First-principles data

Formula  Space group  Case  Theory  Remark  Result
Au6SnGe  Pmm2, no. 25  under biaxial strain of -0.8% in the (001) plane  DFT-PBEsol  -  density of states within about 0.2 eV of the Fermi level 0.287 states/eV per atom; mean in-plane stress, positive in tension -0.717 GPa
Hf9V4As  P6_3/mmc, no. 194  -  DFT-PBE  -  volume 20 Å³/atom
antiperovskite Sc3BPb  -  +4.5% shear deformation between [110] and [001]  DFT (r2SCAN)  -  mean distance to the nearest neighbour 2.519 Å; shortest distance from B to its first shell of neighbours 2.336 Å; longest distance from B to its first shell of neighbours 2.336 Å
RhRu2Al3  P-3m1, no. 164  same cell size and shape as RhNi2Al3  WC  -  density of states within about 0.2 eV of the Fermi level 0.492 states/eV per atom
Mn3Co3Ga2  P-4m2, no. 115  -  revTPSS  -  calculated band gap 0.0 eV
MnFePd3Ni3  Amm2, no. 38  uniaxial strain ∥ [010]: +1.5%, transverse dimensions constant  DFT-PBE  -  magnetic moment 1.2 μB/atom
CSi11  Cm, no. 8  -  DFT-PBEsol  -  mean distance from the C site to its 4 nearest neighbours 2.035 Å
Ga4PAs2Sb  Pm, no. 6  under biaxial strain of -1% in the (100) plane  DFT-PBEsol  -  lattice constant a 7.033 Å; lattice constant b 4.002 Å; lattice constant c 6.946 Å; density 5.230 g/cm³; mean distance to the nearest neighbour 2.422 Å; shortest distance from P to its first shell of neighbours 2.350 Å
HfPtSe4  -  two-dimensional crystal  SCAN  -  calculated band gap 0.6 eV
GeSiO4  Cmmm  -  DFT (r2SCAN)  -  hole mass (harmonic mean over directions) 1.275 m_e
B33 HfPt  Cmcm, no. 63  -  DFT (r2SCAN)  -  lowest optical phonon at the zone centre (negative if imaginary) 89.75 cm⁻¹
GaAlN2  R-3m  -  PET-MAD-S 1.6 (machine-learned potential)  -  volume 9 Å³/atom
CdAg2Ge  Fm-3m, no. 225  -  SCAN  -  volume 18 Å³/atom
vacancy-ordered double perovskite K2OsBr6  -  +1% axial strain in the [001] direction  DFT-PBEsol  -  density 4.658 g/cm³; mean distance to the nearest neighbour 2.725 Å; shortest distance from Br to its first shell of neighbours 2.474 Å; longest distance from Br to its first shell of neighbours 2.478 Å; mean transverse strain -0.354 %
MoAg6  Fm-3m, no. 225  -1% axial strain in the [111] direction  EAM (force field)  -  energy relative to the unstrained cell 0.748 meV/atom; uniaxial stress, positive in tension -1.265 GPa
Ba2ErNi3O8  P4/mmm, no. 123  -  PBE+U  -  volume 13 Å³/atom
W2Se3S  -  two-dimensional crystal, in-plane strain: +1%, biaxial  DFT-PBE  -  mean distance to the nearest neighbour 2.487 Å; height between the outermost atoms 3.425 Å; shortest distance from W to its first shell of neighbours 2.421 Å; longest distance from W to its first shell of neighbours 2.561 Å
In2B3P5  Fmm2, no. 42  at 0.5 GPa  rev-vdW-DF2  -  lattice constant a 6.661 Å; lattice constant b 17.95 Å; lattice constant c 6.273 Å; density 3.692 g/cm³; mean distance to the nearest neighbour 1.982 Å; mean distance from the P site to its first shell of neighbours 1.900 Å
Sc2AlN3  Immm  -  DFT-PBEsol  doubtful: it includes the strain energy of another functional's geometry  formation energy -1.8 eV/atom
MnFe2Ni3  P4/mmm, no. 123  under biaxial strain of +1.6% in the (001) plane, other dimensions fixed  DFT (LDA)  -  magnetic moment 1.0 μB/atom
MgCrO2  R-3m  -  DFT (LDA)  not the ground state; doubtful: it includes the strain energy of another functional's geometry  formation energy -2.1 eV/atom
InGaAl2O6  R3, no. 146  -  DFT-PBE  without LO-TO splitting  highest zone-center phonon 658 cm-1
Bi2ZrWO8  C2, no. 5  under biaxial strain of +1.2% in the (010) plane  DFT-PBEsol  -  hole mass (harmonic mean over directions) 0.734 m_e; energy relative to the unstrained cell 2.962 meV/atom; mean in-plane stress, positive in tension 3.213 GPa
Hf4ZrO10  C2/m, no. 12  at 2.5 GPa  DFT-PBEsol  -  volume 11 Å³/atom